Within TASK, a neutral Cu monovacancy in intermetallic IrCu<sub>2</sub>Al<sub>3</sub> (space group P4/mmm) (24-atom cell) is found to have an electronic density of states near the Fermi level (within about 0.4 eV) of 0.268 states/eV per atom.
Within DFT-PBEsol, intermetallic Pd<sub>6</sub>CdGa (space group P-6m2) is found to have an electronic density of states near the Fermi level (within about 0.4 eV) of 0.897 states/eV per atom, a G<sub>VRH</sub> of 15.13 GPa, a Young's modulus E in the Hill approximation of 44.13 GPa, a highest phonon frequency at q = 0 for the cell used in the calculation of 222.3 cm^-1 and a VRH Poisson's ratio of 0.458.
Within DFT-PBEsol, a Sb-on-Fe substitution in intermetallic FeCo<sub>2</sub>Ga (space group Fm-3m) (1 in 8) is found to have an electronic density of states near the Fermi level (within about 0.4 eV) of 0.508 states/eV per atom, a spin polarization P close to the Fermi level of -11.70 %, a total spin moment m<sub>s</sub> of the cell of 36.98 Bohr magnetons and a largest on-site spin moment of 2.813 Bohr magnetons.
WRh5 (space group P-62m) was studied in DFT-HSE06, where its electronic density of states near the Fermi level (within about 0.4 eV) equals 0.745 states/eV per atom.
Within optB88-vdW, 4Hb-TaS<sub>2</sub> is found to have an electronic density of states near the Fermi level (within about 0.4 eV) of 0.530 states/eV per atom.
A neutral Co-on-Nb antisite defect in niobium cobalt arsenide (NbCoAs) (space group Pnma) (24-atom cell) was studied in DFT-PBEsol, where its electronic density of states near the Fermi level (within about 0.4 eV) equals 0.781 states/eV per atom, its spin polarization P close to the Fermi level equals -7.21 %, its total spin moment m<sub>s</sub> of the cell equals 2.184 Bohr magnetons and its largest on-site spin moment equals 1.080 Bohr magnetons.
A Bi-on-Se substitution (next to 3 Cu and 1 Ge) in orthorhombic Cu<sub>2</sub>GeSe<sub>3</sub> (1 in 15) was studied in DFT-HSE06, where its electronic density of states near the Fermi level (within about 0.4 eV) equals 0.142 states/eV per atom.
Within DFT-r2SCAN, a neutral Hf monovacancy in intermetallic HfNi<sub>2</sub>ZnAl<sub>4</sub> (space group I4/mmm) (32-atom cell) is found to have an electronic density of states near the Fermi level (within about 0.4 eV) of 0.375 states/eV per atom.
Within DFT-PBEsol, a Ga-on-Zn substitution (6-fold site) in intermetallic Nb<sub>6</sub>Zn<sub>7</sub> (space group R-3m) (1 in 28) is found to have an electronic density of states near the Fermi level (within about 0.4 eV) of 0.643 states/eV per atom.
Within DFT-PBEsol, intermetallic Nb<sub>3</sub>Ru (space group Pm-3n) is found to have an electronic density of states near the Fermi level (within about 0.4 eV) of 0.767 states/eV per atom.
intermetallic MoPt<sub>3</sub> (space group P6<sub>3</sub>/mmc) was studied in vdW-DF-C09, where its electronic density of states near the Fermi level (within about 0.4 eV) equals 0.817 states/eV per atom.
A Sn-on-Sb substitution in magnesium gold antimonide (MgAuSb) (space group I-4m2) (under -2% of biaxial strain in the (001) plane, 25% Sn) was studied in DFT-HSE06, where its electronic density of states near the Fermi level (within about 0.4 eV) equals 0.136 states/eV per atom.
Within OFR2, yttrium titanium nitride (Y<sub>5</sub>TiN<sub>6</sub>) (space group C2/m) is found to have an electronic density of states near the Fermi level (within about 0.4 eV) of 0.171 states/eV per atom.
Within WC, a neutral C interstitial in CaY8 (space group I4/mmm) (27-atom cell) is found to have an electronic density of states near the Fermi level (within about 0.4 eV) of 1.621 states/eV per atom.
Within DFT-r2SCAN, a neutral Si-on-Pt antisite defect (site 2 of 3) in scandium platinum zinc silicide (Sc<sub>2</sub>Pt<sub>4</sub>ZnSi<sub>3</sub>) (space group P-4m2) (30-atom cell) is found to have an electronic density of states near the Fermi level (within about 0.4 eV) of 0.471 states/eV per atom.
Within DFT-HSE06, a neutral Al monovacancy (next to 5 As) in Al<sub>5</sub>GaN<sub>3</sub>As<sub>3</sub> (space group P1) (24-atom cell) is found to have an electronic density of states near the Fermi level (within about 0.4 eV) of 0.128 states/eV per atom.